FKSe₂Zr (P2₁/m, no. 11)
functional: SevenNet-l3i5+D3(BJ) (machine-learned potential)
remark: without LO-TO splitting
highest-frequency Γ mode without LO–TO splitting: 526 cm^-1

AlFeMnNb (F4̄3m, no. 216)
functional: PBEsol
remark: without LO-TO splitting
highest-frequency Γ mode without LO–TO splitting: 348 cm^-1

Ca2Mg6Y (P6/mmm)
functional: PET-OMat-S (machine-learned potential)
remark: without LO-TO splitting
highest-frequency Γ mode without LO–TO splitting: 231 cm^-1

BaInPdSn₂ (I4mm, no. 107)
functional: MACE-MPA-0 (machine-learned potential)
remark: without LO-TO splitting
highest-frequency Γ mode without LO–TO splitting: 152 cm^-1

Cs2ScCoBr6 (P-3m1)
functional: MACE-MPA-0+D3(BJ) (machine-learned potential)
remark: without LO-TO splitting
highest-frequency Γ mode without LO–TO splitting: 231 cm^-1

ZrWGe (Pnma)
functional: SevenNet-0 (machine-learned potential)
remark: doubtful: it relaxed to a cell whose proportions differ from the given one's by over 8%; without LO-TO splitting
highest-frequency Γ mode without LO–TO splitting: 246 cm^-1

IrRuSi₂Sr (I4̄m2, no. 119)
functional: MACE-MPA-0 (machine-learned potential)
remark: without LO-TO splitting
highest-frequency Γ mode without LO–TO splitting: 354 cm^-1

Bi₃S₄Sb₃Te₅ (P1, no. 1)
functional: PET-OMAD-S+D3(BJ) (machine-learned potential)
remark: without LO-TO splitting
highest-frequency Γ mode without LO–TO splitting: 231 cm^-1

Ag₂BaInMg (I4̄m2, no. 119)
functional: PBEsol
remark: without LO-TO splitting
highest-frequency Γ mode without LO–TO splitting: 192 cm^-1

C₆NbTi₅ (C2/m, no. 12)
functional: PBEsol
remark: without LO-TO splitting
highest-frequency Γ mode without LO–TO splitting: 745 cm^-1

Co₃Fe₂Mn (P4/mmm, no. 123)
functional: PBEsol
remark: without LO-TO splitting
highest-frequency Γ mode without LO–TO splitting: 304 cm^-1

Cr₆W₇ (R3̄m, no. 166)
functional: PBEsol
remark: without LO-TO splitting
highest-frequency Γ mode without LO–TO splitting: 387 cm^-1